Calculated properties

1. RhAuO₂ in P6₃/mmc, No. 194, (101̄0) slab, d_slab = 13.3 Å: HISS+SOC theoretical band gap 1.46 eV
2. HgCdMg₃SeTe₄ in P1, No. 1: TASK mean electron mass 0.30 electron masses
3. CoIn6 in P4/mmm: BEEF-vdW density of states within about 0.4 eV of the Fermi level 0.617 states/eV per atom
4. NaYTl2Cl6 in R-3: SOGGA hole mass (harmonic mean over directions) 3.504 m_e